Formula	Space group	System	Method	Remark	Result
pristine surface of amorphous Al2O3	-	surface O atom (bonded to 2 Al, and to Zn of the adsorbate; 0.1 Å above the adsorbate-free surface's top heavy atom; one of 2 alike) beside reacted ZnEt2 (split into C2H5Zn (on O) and C2H5 (on Al)), adsorption density 0.90 nm⁻²	PBEsol ΔSCF on r²SCAN+rVV10 geometries	its lab check passed, but had no case like this; one small patch, and a learned potential made the glass; other products may be lower	BE(O 1s) relative to E_vac of the surface prior to adsorption (single-line experimental calibration) 536.44 eV; binding energy offset of the oxygen 1s photoemission peak from the substrate's own peak -0.45 eV
Ca-substituted GaSb (F-43m, 3.12% Ca occupancy on the Ga site, 5.5×10²⁰ cm⁻³)	-	neutral dopants in periodic images, cell of undoped host at r2SCAN+rVV10, 3m, no SOC	r²SCAN	not checked against measurements; another form is close in energy, and other methods may prefer it	number of delocalised holes introduced per dopant 1
InAlP2	P-4m2, no. 115	Sr_In center	HSE06	-	nearest-neighbour Sr–P distance, charge state +2 2.88 Å; strontium displacement from the lattice site in the +2 charge state 0.80 Å; nearest-neighbour Sr–P distance, charge state 0 2.81 Å; strontium displacement from the lattice site in the 0 charge state 0.35 Å; nearest-neighbour Sr–P distance, charge state -1 2.78 Å; strontium displacement from the lattice site in the -1 charge state 0.02 Å
alpha-SnO	P4/nmm, no. 129	V_O center, N↑ − N↓ equivalent to 1 μB at q = +1 and 0 μB at q = 0	DD-r²SCAN	one charge is never the lowest (negative U)	charge-state transition level (+/0) referenced to the VBM 0.35 eV; donor ionization energy (+/0) 0.71 eV
Nb ad-cluster of 6 atoms on a freestanding MoS2 sheet one layer thick, lacking one in 16 of its top S atoms	-	putative global minimum, unreacted with the surface	HSE06+D3(BJ)//r²SCAN+rVV10	the same calculation in r2SCAN+rVV10 missed its lab check; rests on an intact structure that is metastable against reacting with the surface	cluster binding energy per atom with respect to atoms in vacuum (> 0 if bound) 5.17 eV
Si vacancy near the interface of nitrided SiO2 on Si0.75Ge0.25(110) strained to Si	-	2.7 Å deep in Si0.75Ge0.25 from interface 1, site coordinated by 2 Ge and 2 Si	HISS	one site in one model; shallow levels aren't counted; a nearby site is lower; a lower state of another sort isn't counted; the defect moves or rebonds away from this site; includes a wider rearrangement of the stack; its rebonding leaves an atom further out short of a bond	stable charge state at the VBM of Si0.75Ge0.25 1 e; q (EF at Si0.75Ge0.25 CBM) -1 e
NH3 adsorbed on Rh(111) precovered with 11.9 F per nm²	-	1.01 nm² cell	r²SCAN+rVV10//rev-vdW-DF2	the same calculation in rev-vdW-DF2 missed its lab check on clean surfaces; the slab's lower magnetic state isn't used	adsorption energy E_ads (negative = bound) -2.47 eV; ΔΔE_ads vs. clean surface (positive = weaker binding) -1.21 eV
amorphous GaZnO_x (Ga/Zn = 5/1)	-	O atom (bonded to 3 Ga at 1.87 to 1.94 Å), pristine structure from quench run 7	r²SCAN	such values missed their lab check; a learned potential made the glass	¹⁷O NMR quadrupolar coupling parameter C_Q 4.89 MHz; quadrupolar asymmetry 0.43
stibnite (Sb2S3)	-	Si_S center, substituting at Wyckoff site 4c with 3 Sb around it at a mean 2.75 Å, best-case growth environment for doping, Si at -1.19 eV and S at -0.53 eV versus their elemental reservoirs	r²SCAN+rVV10 with HSE06 band edges	a lower state may be missing; not checked against measurements	E_form at the VBM (q = +4) -2.11 eV; E_form at the VBM (q = -2) 5.17 eV
amorphous InZnO_x (In/Zn = 1/5)	-	O atom (bonded to 1 In and 3 Zn; 3.12 Å from the defect) at two interstitial H from a split H2 (charge 0; as one H on metal and a hydroxyl; the metals nearest to either H are Zn at 1.6 Å, Zn at 2.4 Å, Zn at 2.5 Å, In at 2.6 Å and In at 2.7 Å)	HSE06 on r²SCAN geometries	such values missed their lab check; a learned potential made the glass; includes a lasting rearrangement of the glass	¹⁷O NMR quadrupolar coupling parameter C_Q 0.90 MHz
MgO	-	Pd_Mg center, N↑ − N↓ equivalent to 1 μB at q = -1 and 0 μB at q = -2	DD-r²SCAN	such values missed their lab check	E_abs for electron photoemission to the conduction band from q = -2 (vertical) 2.99 eV; vertical optical emission energy, defect to valence band, charge -2 before capture 5.64 eV; vertical optical transition energy for hole ionization at q = -1 8.62 eV
zinc-blende SiGe	F-43m, no. 216	Mn_i center, an ordered alloy, charge +1, spin 2, about C3v symmetry, nucleus: Ge with 4 Si at 2.40 to 2.46 Å and 1 Mn at 2.81 Å, 2.81 Å from the atom with the most spin, mean of 3 alike	PBEsol on HSE06 geometries	the isotropic part lacks core polarization	isotropic ⁷³Ge hyperfine constant -2.16 MHz; b(⁷³Ge) (hyperfine tensor with A∥ = a + 2b) -0.79 MHz
initially bare tetragonal SrTiO3(001), TiO2-ended, after replacing 5.0 O per nm² by 2 Cl each	-	reaction O(surface) + 2 HCl(g) → 2 Cl(surface) + H2O(g), 1.21 nm² cell	RPA@PBEsol//r²SCAN+rVV10	not checked against measurements; a rebuilt layer, which a real surface needn't reach	mean ΔE_rxn from zero up to this coverage -1.39 eV
non-crystalline SiO2 carrying 4.1 fluorine atoms per nm² of surface	-	surface Si atom (bonded to F and 3 O, and to N of the adsorbate; 1.4 Å below the adsorbate-free surface's top heavy atom) beside intact adsorbed NH3, adsorption density 0.69 nm⁻²	PBEsol ΔSCF on r²SCAN+rVV10 geometries	its lab check passed, but had no case like this; one small patch, and a learned potential made the glass; the surface is metastable, as it has a lower form	BE(Si 2p3/2) relative to E_vac of the surface prior to adsorption (single-line experimental calibration) 109.38 eV; binding energy offset of the silicon 2p3/2 photoemission peak from the substrate's own peak 0.13 eV
bare β-Si3N4 (0001) surface	-	surface N atom (bonded to 2 Si, and to C and Mo of the adsorbate; 0.3 Å below the adsorbate-free surface's top heavy atom) beside reacted Mo(CO)6 (split into C5MoO5 (on N and Si) and CO (on N and Si)), adsorption density 0.67 nm⁻²	PBEsol ΔSCF on r²SCAN+rVV10 geometries	its lab check passed, but had no case like this; the surface is metastable, as it has a lower form; other products may be lower	BE(N 1s) relative to E_vac of the surface prior to adsorption (single-line experimental calibration) 404.29 eV; binding energy offset of the nitrogen 1s photoemission peak from the substrate's own peak 1.47 eV
oxygen at an interstitial site near the junction of orthorhombic-phase Hf0.5Zr0.5O2(100) and amorphous SiO2	-	1.2 Å into the amorphous SiO2 from interface 1, bonded to 1 O + 1 Si at charge +2, bonded to 1 Hf + 1 Si at charge -2, Fermi level at the VBM of orthorhombic Hf0.5Zr0.5O2, against O2 molecules	r²SCAN	one site in one model; not converged with the cell's size; not checked against measurements	ΔEf, charge state -2 3.88 eV
unpassivated Si(111)-2×2 surface with silicon adatoms	-	reaction SbCl3(g) → SbCl2* + Cl* (dissociative adsorption; SbCl2 goes to the Si rest atom and Cl to the Si adatom) at an adatom and the nearest rest atom (bare Si and bare Si), surface cell area 1.54 nm²	RPBE//r²SCAN+rVV10	r2SCAN+rVV10 missed its lab check on barriers; other bonds change too	backward reaction barrier 1.07 eV
ScBr3* + H* → ScBr2* + HBr* reaction on Al/Sc-terminated Al3Sc(111) predosed to 10.3 H per nm²	-	1.16 nm² surface supercell	harmonic transition-state theory on rev-vdW-DF2	this method missed its lab check on clean surfaces' barriers; the layer rearranges into a higher form than its reference, and a lower one may exist; the path's real top is probably higher; only an estimate, as no saddle converged; may be too fast, as any rise to the separated fragments isn't counted	log10(kf/s⁻¹) at 200 °C, per site at unit coverages -11.6; log10(kf/s⁻¹) at 300 °C, per site at unit coverages -7.1; log10(kf/s⁻¹) at 400 °C, per site at unit coverages -4.0
amorphous indium gallium zinc oxide with an atomic ratio of In:Ga:Zn = 5:1:3	-	O atom (bonded to 2 In and 1 Zn; 3.89 Å from the defect) at an O vacancy (charge +2; the missing O was bonded to 1 In, 1 Ga and 1 Zn; nearest metals Ga at 1.8 Å, Zn at 2.1 Å, In at 2.4 Å, Zn at 3.3 Å and In at 3.4 Å)	LAK on r²SCAN geometries	such values missed their lab check; a learned potential made the glass	¹⁷O NMR quadrupolar coupling parameter C_Q 3.08 MHz
Br-covered Ru(10-10) at a coverage of 8.7 Br atoms/nm², starting from the clean surface	-	surface unit cell of 0.92 nm²	r²SCAN+rVV10	r2SCAN+rVV10's magnetism here may be an artefact	avg. Bader partial charge prior to modification, surface Ru binding 1 added Br -0.03 e; q_Ru from Bader analysis, averaged over surface Ru with 1 bonded added Br, after modification 0.11 e; average initial length of the Ru–Ru back bonds left unbroken by the modification, for surface Ru atoms that bond to 1 added Br 2.642 Å; mean d(Ru–Ru) of intact back bonds, post-modification, surface Ru with 1 added Br 2.643 Å
amorphous indium gallium zinc oxide with an atomic ratio of In:Ga:Zn = 3:2:1	-	Zn atom (neighbours O at 1.95, 1.96 and 1.97 Å; H at 1.85 Å; nearest metal Zn at 3.09 Å; 1.85 Å from the defect) at an O vacancy holding one H (charge +1; as H on metal; the missing O was bonded to 1 In, 1 Ga and 2 Zn; nearest metals In at 2.0 Å, Zn at 2.1 Å, Zn at 2.3 Å, Ga at 2.5 Å and In at 3.6 Å)	HSE06 ΔSCF on r²SCAN geometries	not checked against measurements; a learned potential made the glass; includes a lasting rearrangement of the glass; without the cell's charged background, about 0.2 eV higher per unit of positive charge	ΔBE(Zn 2p) relative to the Zn mean in the defect-free film 0.40 eV
amorphous In-Ga oxide (In:Ga = 2:1)	-	O atom (bonded to 3 In and 1 Ga; 2.83 Å from the defect) at an O vacancy (charge 0; the missing O was bonded to 2 In and 1 Ga; nearest metals Ga at 1.7 Å, In at 1.9 Å, In at 2.4 Å, In at 3.0 Å and Ga at 3.1 Å)	HSE06 on r²SCAN geometries	such values missed their lab check; a learned potential made the glass	¹⁷O NMR quadrupolar coupling parameter C_Q 3.55 MHz
TiN(001)/amorphous HfO2/TiN(001)	-	N atom (bonded to 6 Ti at 2.08 to 2.11 Å; 3.0 Å from the defect's centre; 2.1 Å into the electrode from the electrode's other outer plane) at O on N's site (4.2 Å into the electrode from the electrode's outer plane) in a stack	r²SCAN ΔSCF	atoms' shifts narrowly missed their lab check; one small model of the interface; the stack has a lower, rebuilt form	N 1s binding energy shift with respect to the same atom without the defect 0.08 eV
monoclinic HfO2	-	Lu_Hf-V_O, charge 0, spin 1/2, on the O site with 3 Hf at a mean 2.08 Å, about C1 symmetry, nucleus: Lu with 6 O at 2.13 to 2.27 Å, part of the defect, 4.05 Å from the atom with the most spin	r²SCAN on HSE06 geometries	-	N↑ − N↓ in the atom's Voronoi cell 0.154 electrons